Simulation summary

Within r2SCAN on r2SCAN+rVV10 geometries, an O atom (bonded to H and Si, and to Si of the surface) of intact adsorbed SiMe3(OH) on bare Pnma-NiSi(010) (shortest cell edge along b) (at a coverage of 0.89/nm²) (remark: the thin slab distorts; the surface is metastable, as it has a lower form) is found to have a Bader charge of O (ground state) of -1.59 e, a Bader charge of O (with the core hole, counting its charge) of -1.01 e and an adsorbate's gain of Bader electrons with the core hole (which overstates the charge transfer) of 0.46. A surface O atom (bonded to 3 Hf, and to Al of the adsorbate; 1.1 Å below the adsorbate-free surface's top heavy atom) beside intact adsorbed AlMeCl2 on hydroxylated m-HfO2(-111) with terminal and bridging OH coverages of 2.3 and 2.3 nm⁻² (at a coverage of 0.76/nm²) was studied in r2SCAN on r2SCAN+rVV10 geometries (remark: a bond of the surface opens), where its Bader charge of O (ground state) equals -1.46 e and its Bader charge of O (with the core hole, counting its charge) equals -0.88 e.